Simulation summary

gaseous AlH(OMe) (name: hydrido(methoxo)aluminium) was studied in binary-encounter-Bethe (BEB) theory on G0W0 levels//ωB97X-D3(BJ) (remark: this method missed its lab check), where its maximum total electron-impact ionization cross section equals 8.58 Å².

gaseous MoSCl3 (name: trichlorosulfidomolybdenum) was studied in binary-encounter-Bethe (BEB) theory on G0W0 levels//ωB97X-D3(BJ) (remark: not checked against measurements), where its maximum total electron-impact ionization cross section equals 18.7 Å² and its electron energy at the ionization cross section maximum equals 68 eV.

Within binary-encounter-Bethe (BEB) theory on G0W0 levels//ωB97X-D3(BJ), gaseous CBrI3 (name: bromotriiodomethane) (remark: this method missed its lab check) is found to have a maximum total electron-impact ionization cross section of 22.9 Å².

Within binary-encounter-Bethe (BEB) theory on Hartree-Fock orbitals with an ωB97M-V threshold, gaseous SiF3(SH) (name: trifluoro(sulfanyl)silane) (remark: this method missed its lab check) is found to have a maximum total electron-impact ionization cross section of 8.04 Å².

gaseous GaH2(OtBu) (name: (tert-butoxo)dihydridogallium) was studied in binary-encounter-Bethe (BEB) theory on G0W0 levels//ωB97X-D3(BJ) (remark: this method missed its lab check), where its maximum total electron-impact ionization cross section equals 17.2 Å².

gaseous Ti(OEt)3 (name: triethoxotitanium) was studied in binary-encounter-Bethe (BEB) theory on G0W0 levels//ωB97X-D3(BJ) (remark: not checked against measurements), where its maximum total electron-impact ionization cross section equals 27.5 Å² and its electron energy at the ionization cross section maximum equals 79 eV.

gaseous BI2 (name: boron diiodide) was studied in binary-encounter-Bethe (BEB) theory on Hartree-Fock orbitals with an ωB97M-V threshold (remark: this method missed its lab check), where its maximum total electron-impact ionization cross section equals 12.3 Å².

gaseous Ta(NtBu)(NH2) (name: amido(tert-butylimido)tantalum) was studied in binary-encounter-Bethe (BEB) theory on G0W0 levels//ωB97X-D3(BJ) (remark: not checked against measurements), where its maximum total electron-impact ionization cross section equals 23.6 Å² and its electron energy at the ionization cross section maximum equals 68 eV.

Within binary-encounter-Bethe (BEB) theory on G0W0 levels//ωB97X-D3(BJ), gaseous ZnEt2(OH2) (name: aquadiethylzinc) (remark: this method missed its lab check) is found to have a maximum total electron-impact ionization cross section of 18.1 Å².

Within binary-encounter-Bethe (BEB) theory on G0W0 levels//ωB97X-D3(BJ), gaseous WBr4 (name: tungsten tetrabromide) (remark: not checked against measurements) is found to have a maximum total electron-impact ionization cross section of 22.3 Å² and an electron energy at the ionization cross section maximum of 62 eV.

gaseous PH(OMe) (name: hydrido(methoxo)phosphorus) was studied in binary-encounter-Bethe (BEB) theory on G0W0 levels//ωB97X-D3(BJ) (remark: this method missed its lab check), where its maximum total electron-impact ionization cross section equals 8.70 Å².

Within binary-encounter-Bethe (BEB) theory on G0W0 levels//ωB97X-D3(BJ), gaseous NbHEt4 (name: tetraethylhydridoniobium) (remark: not checked against measurements) is found to have a maximum total electron-impact ionization cross section of 32.6 Å² and an electron energy at the ionization cross section maximum of 68 eV.

Within binary-encounter-Bethe (BEB) theory on G0W0 levels//ωB97X-D3(BJ), gaseous MgPh2 (name: diphenylmagnesium) (remark: this method missed its lab check) is found to have a maximum total electron-impact ionization cross section of 32.2 Å².

gaseous MgCl(NHtBu) (name: (tert-butylamido)chloromagnesium) was studied in binary-encounter-Bethe (BEB) theory on G0W0 levels//ωB97X-D3(BJ) (remark: this method missed its lab check), where its maximum total electron-impact ionization cross section equals 20.4 Å².

Within binary-encounter-Bethe (BEB) theory on G0W0 levels//ωB97X-D3(BJ), gaseous AlCl2(OCH2CF3) (name: dichloro(2,2,2-trifluoroethoxo)aluminium) (remark: this method missed its lab check) is found to have a maximum total electron-impact ionization cross section of 17.3 Å².

gaseous InMe(vinyl) (name: methyl(vinyl)indium) was studied in binary-encounter-Bethe (BEB) theory on Hartree-Fock orbitals with an ωB97M-V threshold (remark: this method missed its lab check), where its maximum total electron-impact ionization cross section equals 12.4 Å².